Calculated properties

LiAl2B2 in R-3m
functional: r2SCAN meta-GGA
B-p PDOS at E$_{F}$: 0.091 per eV per atom of any kind